Cu2GeTeSe2 (Imm2) by r²SCAN+rVV10 → enthalpy of formation -0.22 eV atom⁻¹
HfLi4Te4 (I-42m) by r²SCAN+rVV10 → average volume per atom 30.4 Å³/atom
AlZnCu2 (Pmm2) by r2SCAN → density ρ 7.09 g/cm³, energy relative to the most stable decomposition products 81 meV per atom, cohesive energy (E_coh) 3.32 eV atom⁻¹, DOS at E_F 0.27 per eV per atom
MnI2 (manganese diiodide) (P-3m1), (01-12) slab by r²SCAN+rVV10 → surface formation energy 0.23 J/m2
Co3Y2Si(10-11) slab (R-3m) by r2SCAN → vacuum work function 2.67 eV
Bi8Ni8YPr7 (F-43m) by HSE06 → density ρ 9.29 g/cm³, energy relative to the most stable decomposition products 2 meV per atom
SnIrU (P-62m) by r²SCAN+rVV10 → compression modulus 146 GPa
HfRh3 (Pm-3m), (100) surface by r2SCAN → surface formation energy 2.56 J/m2
Ag3SbTe4 (I-42m) by r²SCAN+rVV10 → density ρ 6.10 g/cm³, energy relative to the most stable decomposition products 81 meV per atom, cohesive energy (E_coh) 2.80 eV atom⁻¹
Mn3Li24GeCl32 (I4/mmm) by r²SCAN+U → enthalpy of formation -1.93 eV atom⁻¹
InCuGeS4 (I-4) by HSE06 → calculated band gap 2.41 eV
FeZn3Hg8Te12 (P1) by r²SCANh → enthalpy of formation -0.33 eV atom⁻¹
zinc-blende mercury(II) selenide (F-43m) by r²SCAN+rVV10 → equilibrium crystal shape (ECS) elongation 1, Wulff shape flatness 1, proportion of the equilibrium particle surface occupied by the dominant facet type 54 %, surface energy weighted by Wulff facet area fractions 0.28 J/m2, formation energy ΔE_f for a 5 nm crystallite -0.164 eV atom⁻¹, Wadell sphericity of the Wulff polyhedron 0.938
YVO3 (Pnma) by r2SCAN → equilibrium crystal shape (ECS) elongation 1.04, Wulff shape flatness 1.06, surface energy weighted by Wulff facet area fractions 1.52 J/m2, formation energy ΔE_f for a 5 nm crystallite -3.165 eV atom⁻¹, Wadell sphericity of the Wulff polyhedron 0.929
RuCu2O5 (I4mm) by r²SCAN+U+rVV10 → maximum on-site magnetic moment 0.64 Bohr magnetons, μ_0M_s 0.00 T, FM stabilisation energy against the most favourable competing order -165 meV per magnetic atom
ZrSe2S (P21/m) by optB86b-vdW → enthalpy of formation -1.20 eV atom⁻¹